2H-WTe2 (space group P63/mmc), +0.75% biaxial strain in the (0001) plane by rev-vdW-DF2 => lattice parameter a 3.562 Å, unit-cell edge length c 14.06 Å, density 9.437 g/cc, nearest-neighbor distance averaged over all atoms 2.741 Å, minimum distance from Te to its nearest neighbors 2.741 Å, d<sub>max</sub> from Te to its first coordination shell 2.741 Å [measured: unstrained WTe2 (orthorhombic, Pmn21): density 9.51 g/cm³]
H2 K1 O3 P1 S1 (space group Cm) by DFT-PBEsol => minimum distance from P to its nearest neighbors 1.556 Å, d<sub>max</sub> from P to its first coordination shell 1.582 Å
Co7 Mo3 Ti3 (space group R3m) by DFT-r2SCAN => mean atomic volume 12.5 A^3/atom
B4 Fe1 Lu1 (space group Pbam) by DFT-PBE => total magnetic moment per atom 0.00 μB/atom